First-principles data

Q: What does PET-MAD-S 1.6 (machine-learned potential) give for monoclinic InAlBP3 [Cm, No. 8] (remark: without LO-TO splitting)?
A: The highest Γ-point phonon frequency is 667 cm⁻¹.

Q: What does DFT (r2SCAN) give for rhombohedral RbCd4P2Sb [R-3m, No. 166] (using the RbCd4P2As cell parameters) (remark: without LO-TO splitting)?
A: The highest Γ-point phonon frequency is 282 cm⁻¹.

Q: What does PET-MAD-S 1.6 (machine-learned potential) give for orthorhombic CdMg4S2Se3 [Imm2, No. 44] (remark: without LO-TO splitting)?
A: The highest Γ-point phonon frequency is 364 cm⁻¹.

Q: What does PET-OMAD-S (machine-learned potential) give for GeSiC [Imm2] (+1.5% uniaxial strain along [100]) (remark: without LO-TO splitting)?
A: The highest Γ-point phonon frequency is 671 cm⁻¹.

Q: What does DFT-PBEsol give for MgZr2C [R-3m] (remark: without LO-TO splitting)?
A: The highest Γ-point phonon frequency is 580 cm⁻¹.

Q: What does MACE-MPA-0 (machine-learned potential) give for orthorhombic Pt4SiGe [Imma, No. 74] (remark: without LO-TO splitting)?
A: The highest Γ-point phonon frequency is 435 cm⁻¹.

Task: estimate the HSE06+D3 result for rhombohedral COSe [R3m, No. 160] (remark: without LO-TO splitting).
Answer: highest Γ-point phonon frequency 2067 cm⁻¹

Task: estimate the CHGNet 0.3.0+D3(BJ) (machine-learned potential) result for tetragonal NaIn3P2Te2 [P-4m2, No. 115] ((001)-plane biaxial strain: -2%) (remark: without LO-TO splitting).
Answer: highest Γ-point phonon frequency 257 cm⁻¹

Task: estimate the DFT (r2SCAN) result for ZrAgIn [F-43m] (remark: without LO-TO splitting).
Answer: highest Γ-point phonon frequency 185 cm⁻¹

Task: estimate the PET-OMat-S+D3(BJ) (machine-learned potential) result for CuPt-type InAlP2 ((0001) in-plane biaxial strain of -3%, no out-of-plane cell relaxation) (remark: without LO-TO splitting).
Answer: highest Γ-point phonon frequency 451 cm⁻¹

Task: estimate the hybrid DFT (HSE06) result for YRh2NiB [P4/mmm] (-2% uniaxial strain along [100]) (remark: without LO-TO splitting).
Answer: highest Γ-point phonon frequency 572 cm⁻¹

Task: estimate the DFT (LDA) result for rhombohedral CsAgBr2 [R-3m, No. 166] (remark: without LO-TO splitting).
Answer: highest Γ-point phonon frequency 138 cm⁻¹